Calculated properties

amorphous InGaZnO₄ with a low mass density of 4.75 g cm⁻³, O atom (bonded to 1 In, 1 Ga and 1 Zn at 1.85 to 2.11 Å), quenched sample no. 2, free of defects | r2SCAN with semicore states (remark: such values missed their lab check; a learned potential made the glass) | ¹⁷O C_Q: 5.20 MHz